Computed values

Q: What does Ziman's formula (on r2SCAN's electron-phonon coupling, with PBEsol's spin-orbit correction) give for bcc tantalum?
A: The temperature coefficient of the phonon-limited resistivity at 300 K (r2SCAN, with any spin-orbit correction) is 0.349 % per K.